According to HISS, N on O's site near the interface of amorphous SiO2 on amorphous InGaZnO4 (5.5 Å into the amorphous SiO2 from interface 1, at a site bonded to 2 Si) (remark: one site in one model; a metastable level in HSE06; includes a wider rearrangement of the stack; not converged with the cell's size; an unsure charge correction; the same calculation in HSE06 missed its lab check) has a (+5/+4) charge transition level above the a-InGaZnO4 VBM of 0.70 eV and a (+4/+3) charge transition level above the a-InGaZnO4 VBM of 0.59 eV.